SOGGA11 predicts that Pd4Ag2ZnHg in P4/mmm (1 + 1 superlattice) has a formation energy of -0.22 eV per atom.

r²SCAN gives yttrium nickel borocarbide in I4/mmm a formation energy of -0.59 eV per atom.

r²SCAN gives Au2Ga in Pnma a formation energy of -0.11 eV per atom.

DFT-LDA predicts that ordered Mg0.5Zn0.5Se in Cmmm (superlattice period 1 + 1) (remark: doubtful: it includes the strain energy of another functional's geometry) has a formation energy of -0.88 eV per atom.

PET-OMat-S (machine-learned potential) gives SrNiSnGe2 in I4mm a formation energy of -0.42 eV per atom.

PET-OMat-S (machine-learned potential) predicts that Mn2C in I4/mcm has a formation energy of 0.06 eV per atom.

r²SCAN predicts that ordered Mg0.5Cd0.5Se in C2/m has a formation energy of -1.04 eV per atom.

OFR2 predicts that CoNiIr4Si4 in P-3m1 (superlattice period 1 + 1) has a formation energy of -0.56 eV per atom.